compound & space group & theory & result \\
\hline
AgIn2AsS2 & I-4m2, no. 119 & r2SCAN+rVV10 & density 5.17 g/cm³; energy above competing phases 54 meV/atom; cohesive energy 3.41 eV/atom \\
Zr3Ga & Pm-3m, no. 221 & r²SCAN & density 6.96 g/cm³; cohesive energy 5.33 eV/atom; states at Fermi level 0.64 per eV per atom \\